At the HSE06 + spin-orbit coupling level, p-type transport in tetragonal FeAl3 (P4_2/mnm) shows a max. power factor/τ (T = 300 K) of 6.4 ×10¹⁰ W/(m K² s), a max. power factor/τ (T = 600 K) of 16 ×10¹⁰ W/(m K² s) and a max. power factor/τ (T = 900 K) of 27 ×10¹⁰ W/(m K² s).
At the r2SCAN + spin-orbit coupling level, holes in CuAlSnS4 (Imma) (remark: The undoped crystal's own electrons and holes change the coefficient by 10 μV/K or more up to 10¹⁸ per cm³ at 600 K and up to 10¹⁹ at 900 K, and the second set's often at heavier doping and lower temperature too. Those values, of which some even have their sign reversed, hang on the gap, and on giving electrons and holes the same relaxation time. r2SCAN usually makes a gap too narrow. HSE06 gives these bands a gap of 1.46 eV) shows a max. power factor/τ (T = 300 K) of 38 ×10¹⁰ W/(m K² s), a max. power factor/τ (T = 600 K) of 56 ×10¹⁰ W/(m K² s) and a max. power factor/τ (T = 900 K) of 63 ×10¹⁰ W/(m K² s).
According to r²SCAN, orthorhombic IrPSe (Pca2_1) (T/K = 600) has an upper cut-off frequency enclosing 50% of the integrated spectral thermal conductivity κ(ω) of 85 cm⁻¹ and an upper cut-off frequency enclosing 90% of the integrated spectral thermal conductivity κ(ω) of 142 cm⁻¹.
At the r2SCAN+rVV10 level, tetragonal CsLiBr2 (P4/nmm) (remark: without LO-TO splitting) shows a highest Γ-point phonon frequency of 358 cm⁻¹.
At the HSE06 + spin-orbit coupling level, p-type transport in tetragonal Ca3Ti2O7 (I4/mmm) shows a S at carrier concentration 1e+18 cm⁻³ and T = 600 K of 709 μV/K, a S at carrier concentration 1e+19 cm⁻³ and T = 600 K of 511 μV/K, a S at carrier concentration 1e+20 cm⁻³ and T = 600 K of 316 μV/K and a S at carrier concentration 1e+21 cm⁻³ and T = 600 K of 150 μV/K.
At the r²SCAN level, trigonal Sr2Ni3CuSi2 (P3m1) shows a plasma energy ħω_p of 5.2 eV, an rms Fermi velocity of 0.67 ×10⁶ m/s, a logarithmic average phonon frequency ω_log of 19 meV, an α²F(ω)/ω-weighted RMS phonon energy of 23 meV, an electron-phonon coupling constant λ times mean square phonon energy of 140 meV² and a λ-weighted median phonon energy of 20 meV.
According to r²SCAN, orthorhombic WO3 (P2_12_12_1) (remark: signs depend on the cell's orientation) has a frequency-doubling coefficient d14 of -0.29 pm/V.
At the r²SCAN level, hexagonal WCoP2 (P6_3/mmc) shows a Drude plasma frequency in the a direction of 4.1 eV and a c-axis plasma frequency of 5.2 eV.
According to r²SCAN, monoclinic Zn2HfO4 (C2/m) (T/K = 600) has an upper cut-off frequency enclosing 50% of the integrated spectral thermal conductivity κ(ω) of 55 cm⁻¹ and an upper cut-off frequency enclosing 90% of the integrated spectral thermal conductivity κ(ω) of 192 cm⁻¹.
According to r2SCAN+rVV10, tetragonal BaInGeF (P4/nmm) (remark: without LO-TO splitting) has a highest Γ-point phonon frequency of 242 cm⁻¹.
According to r²SCAN, cubic Ca3SbN (Pm-3m) (T/K = 600) has a median MFP of heat-carrying phonons of 5.3 nm, a median vg (heat carriers) of 2.9 km/s and a median lifetime of the phonons responsible for heat conduction of 2.8 ps.
According to r2SCAN+rVV10, tetragonal Ca2BrClF2 (P4mm) has a phonon cutoff frequency of 445 cm⁻¹, a frequency of the uppermost LO branch as q → 0 of 445 cm⁻¹, a mean vibrational frequency of 206 cm⁻¹, a Debye characteristic temperature from the first moment of the phonon spectrum of 395 K, a maximum phonon gap width Δω_max of 0 cm⁻¹ and a vibrational energy at 0 K of 38.3 meV/atom.
According to r²SCAN, NdSF (P4/nmm) (at 300 K) has an a-axis lattice thermal conductivity of 5.9 W m-1 K-1, a phonon thermal conductivity along b of 5.9 W m-1 K-1 and a lattice thermal conductivity along the c axis of 5.0 W m-1 K-1.
At the HSE06 + spin-orbit coupling level, negative charge carriers (e⁻) in monoclinic Sr2Mg3H10 (C2/m) shows a S at carrier concentration 1e+18 cm⁻³ and T = 600 K of -591 μV/K, a S at carrier concentration 1e+19 cm⁻³ and T = 600 K of -393 μV/K, a S at carrier concentration 1e+20 cm⁻³ and T = 600 K of -200 μV/K and a S at carrier concentration 1e+21 cm⁻³ and T = 600 K of -63 μV/K.
According to r2SCAN + spin-orbit coupling, negative charge carriers (e⁻) in monoclinic SrZrSi2O7 (P2_1/c) (remark: The electrons are so heavy that they may hop rather than move in bands, which the calculation assumes) has a S at carrier concentration 1e+18 cm⁻³ and T = 300 K of -701 μV/K, a S at carrier concentration 1e+19 cm⁻³ and T = 300 K of -503 μV/K, a S at carrier concentration 1e+20 cm⁻³ and T = 300 K of -305 μV/K and a S at carrier concentration 1e+21 cm⁻³ and T = 300 K of -111 μV/K.
According to r²SCAN, monoclinic CaBi2RuO8 (P2/m) has an averaged Ca self-IFC of 162 N/m, an averaged Bi self-IFC of 311 N/m, an averaged Ru self-IFC of 414 N/m and an averaged O self-IFC of 153 N/m.